| compound | symmetry | case | theory | remark | result | experiment |
|---|---|---|---|---|---|---|
| (121) MnCo<sub>2</sub>B surface | No. 62 | - | r²SCAN | - | work function 4.75 eV | - |
| (11-22) YZr<sub>2</sub> surface | No. 191 | - | r²SCAN | - | work function 3.43 eV | - |
| Ca<sub>8</sub>Sn<sub>2</sub>Te<sub>9</sub> | No. 164 | neutral Ca vacancy (VCa), in the calcium-rich limit | r²SCAN | - | formation energy 4.67 eV | - |
| PbGd<sub>2</sub>ZrO<sub>7</sub> | No. 74 | - | r²SCAN | - | volume 13.8 Å³/atom | - |
| (011) double perovskite La<sub>2</sub>NiPtO<sub>6</sub> surface | - | - | r²SCAN | may be polar | surface energy 1.72 J/m2 | - |
| ZnTi(BO<sub>3</sub>)<sub>2</sub> | No. 148 | - | r²SCAN | - | bulk modulus 175 GPa | - |
| CsSc<sub>16</sub>Hf<sub>12</sub>B<sub>6</sub>S<sub>24</sub> | No. 187 | - | r2SCAN+rVV10 | - | formation energy -1.80 eV/atom | - |
| Ca12Te4O25 | P1 | - | r²SCAN | - | formation energy -2.53 eV/atom | - |
| ordered CdTe<sub>0.5</sub>Se<sub>0.25</sub>S<sub>0.25</sub> | No. 7 | - | HSE | - | computed band gap 1.70 eV | - |
| DyZnAsO | P4/nmm | - | HSE | - | formation energy -1.97 eV/atom | - |
| Li<sub>6</sub>MgSiAs<sub>4</sub> | No. 121 | - | r²SCAN | - | density 3.03 g/cm³; energy above competing phases 15 meV/atom; cohesive energy 3.00 eV/atom | - |
| GdMg<sub>11</sub>Si<sub>12</sub>O<sub>36</sub> | No. 25 | - | r²SCAN | - | net magnetic moment 0.00 μB/atom | - |
| CoNi2N | Cmmm | - | r²SCAN | - | formation energy 0.10 eV/atom | - |
| Cu2MgSiSe3S | Pmn21 | - | r2SCAN+rVV10 | - | shear modulus 26 GPa; Young's modulus 70 GPa | - |
| BeSiN<sub>2</sub> | No. 29 | - | DD-r2SCANH | - | computed band gap 6.79 eV | - |
| SrCu2(BO3)2 | I-42m | - | r²SCAN | - | net magnetic moment 0.00 μB/atom | - |
| (0001) CsNb<sub>3</sub>O<sub>6</sub> surface | No. 148 | - | r²SCAN | - | ionization energy 2.02 eV | - |
| Sc<sub>4</sub>TaC<sub>4</sub> | No. 12 | - | r²SCAN | - | formation energy -0.68 eV/atom | - |
| KCu<sub>9</sub> | No. 147 | - | r2SCAN+rVV10 | - | formation energy 0.08 eV/atom | - |
| PaTaC<sub>2</sub> | No. 62 | - | r²SCAN | - | density 13.15 g/cm³; energy above competing phases -89 meV/atom; cohesive energy 8.11 eV/atom; states at Fermi level 0.43 per eV per atom | - |
| Ti<sub>2</sub>W<sub>2</sub>AlC<sub>3</sub> | No. 194 | - | r²SCAN | - | shear modulus 153 GPa; Young's modulus 382 GPa | - |
| ZnIBr | No. 59 | - | HSE | - | computed band gap 3.14 eV | - |
| PdAu<sub>3</sub>Re<sub>4</sub>N<sub>8</sub> | No. 194 | - | GGA-PBEsol | - | formation energy -0.12 eV/atom | - |
| ZnSiAs2 | Pmc21 | - | r²SCAN | - | density 4.70 g/cm³; cohesive energy 3.21 eV/atom | ZnSiAs2 (chalcopyrite, I-42d): density = 4.7 g/cm³ |
| (001) CuGaPb<sub>2</sub> surface | No. 140 | - | r²SCAN | - | work function 3.84 eV | - |
| GaIrTe<sub>4</sub> | No. 10 | - | r2SCAN+D4 | - | net magnetic moment 0.00 μB/atom | - |
| CaAl3 | Pm-3m | (110) surface | r²SCAN | - | work function 3.94 eV | - |
| alpha-Gd<sub>2</sub>S<sub>3</sub> | - | - | r²SCAN | - | bulk modulus 80 GPa | - |
| ZnGa<sub>4</sub>SnSi<sub>3</sub>O<sub>15</sub> | No. 11 | carriers: electrons | HSE | - | least vertical distance from the electrons' band to the next, near its edge, in HSE06, up to 5 eV 1.25 eV | - |
| CuVO<sub>3</sub> | No. 62 | - | r2SCAN+U | - | shear modulus 27 GPa; Young's modulus 68 GPa | - |
| (NH<sub>4</sub>)<sub>4</sub>Rb<sub>4</sub>NaCd<sub>6</sub>InF<sub>24</sub> | No. 2 | - | r2SCAN+rVV10 | - | volume 11.8 Å³/atom | - |
| ordered Ba<sub>0.5</sub>Ca<sub>1.5</sub>La<sub>3</sub>Sc<sub>2</sub>Mg<sub>3</sub>Ge<sub>5</sub>H<sub>3</sub> | No. 99 | - | r²SCAN | - | volume 21.2 Å³/atom | - |